Computed values

compound, symmetry, system, method, remark, result
VNiGa2, P4/mmm, "(110) surface, 7.7 Å film", PBEsol, -, work function 4.51 eV
La2RhBi4, P-4m2, -, TM, -, density of states within about 0.4 eV of the Fermi level 0.712 states/eV per atom
InGa3P3Sb, Pmm2, "neutral In vacancy, 32-atom cell, from the pure elements", HSE06, doubtful: it includes the strain energy of another functional's geometry, formation energy 1.91 eV
trigonal Ag2Al2Ga4Mg3, P-3m1, -, r2SCAN+D4, -, density of states within about 0.4 eV of the Fermi level 0.249 states/eV per atom
monoclinic Hf2S8TaZr, Cm, "N-on-S substitution (N(S)) (site 6 of 8), substituted fraction x = 1/16", HSE06+D3(BJ), -, substitution energy 0.65 eV
SrPdAl3, I4mm, -, r2SCAN+rVV10, -, density of states within about 0.2 eV of the Fermi level 0.416 states/eV per atom
Hf2ZrNi4Si4, C2/m, -, HSE06, -, density of states within about 0.4 eV of the Fermi level 0.246 states/eV per atom
tetragonal Al4LaY5, P4/mmm, -, EV93, -, density of states within about 0.4 eV of the Fermi level 0.701 states/eV per atom
H-phase AlCTi2, -, "Pt-on-Ti substitution (Pt(Ti)), 25% Pt substitution", MN15-L, -, density of states within about 0.4 eV of the Fermi level 0.458 states/eV per atom
rhombohedral Ca4MgTe5, R-3m, "(11-20) surface, 4.4 Å thick film", HSEsol, -, computed band gap 2.85 eV
triclinic C2Hf3N4Ti5, P1, -, r²SCAN, -, computed band gap 0.00 eV
rhombohedral Ba2O9PbSc4, R-3m, -, MACE-MPA-0+D3(BJ) (machine-learned potential), -, bulk modulus 131 GPa
monoclinic Mo2S7SeTa2, Cm, -, PET-OMAD-S (machine-learned potential), doubtful: it includes the strain energy of another functional's geometry, formation energy -1.03 eV per atom
rhombohedral Br3InTl, R3, "Pb-on-In substitution (Pb(In)) (site 2 of 2), substituted fraction x = 1/6", r²SCAN, -, lattice constant a 7.960 Å; lattice constant c 20.13 Å; mean distance from the doped site to its 6 nearest neighbours 3.018 Å; change in volume per atom 0.444 %
orthorhombic HfPd2Zr, Cmmm, -, r²SCAN, -, volume 18.4 Å³ per atom
Nb5Se4, I4/m, "Al substituting for Nb (7-fold site), 1 in 15", r²SCAN, -, substitution energy 1.43 eV
tetragonal silver aluminate, I-42d, "(110) surface, 10.5 Å thick film", r2SCAN+D3(BJ), doubtful: it includes the strain energy of another functional's geometry, surface energy 1.74 J/m²
UAgCu4, F-43m, "Hf substituting for U, 1 in 4", PBEsol, not the ground state, lattice constant a 6.989 Å; mean distance from the doped site to its 16 nearest neighbours 2.897 Å; change in volume per atom -1.880 %
orthorhombic bismuth indate, Pnma, -, HSE06, -, computed band gap 3.65 eV
monoclinic CoFeSb4, P2/m, -, LDA, -, density of states within about 0.2 eV of the Fermi level 0.562 states/eV per atom; spin polarisation near the Fermi level -2.95 %; largest spin moment on one atom 0.542 μB
tetragonal GaIn2PSb2, I-4m2, "(100) surface, 10.9 Å thick film", PET-MAD-S 1.6 (machine-learned potential), -, surface energy 0.53 J/m²
orthorhombic Nb5Ru3, Cmmm, -, PBEsol, -, volume 15.8 Å³ per atom
triclinic Ag2Au5, P-1, -, GAM, -, density of states within about 0.4 eV of the Fermi level 0.265 states/eV per atom
Ca2MgAg4Al3, P-4m2, -, LDA, -, density of states within about 0.4 eV of the Fermi level 0.484 states/eV per atom